Simulation summary

We ran r²SCAN on diffusion of the pair of substitutional P and a vacancy on Ni sites along the Σ7 (321)[-111] symmetric tilt grain boundary in CsCl-type NiAl (remark: not checked against measurements; a path might leave an antisite behind) and found that its excess migration barrier over bulk for the easiest direction is -0.09 eV and its migration barrier in the easiest direction minus the bulk's, plus the segregation energy is -1.73 eV.